At the DFT (PBEsol) level, the band of the symmetric C-H stretch of CH3 bonded to Si (3 modes per cell) at the reacting site before the step O-SiMe3* + WF6 → O-WF5* + SiMe3F (earlier: SiMe3(NMe2) binds at O-H and loses NMe2 as HNMe2) on α-cristobalite SiO2(101) slab bearing 4.9 single silanols (≡Si-OH) per square nanometer of surface (1.6 nm² supercell) shows an avg. bond length (stretching bonds) of 1.104 Å.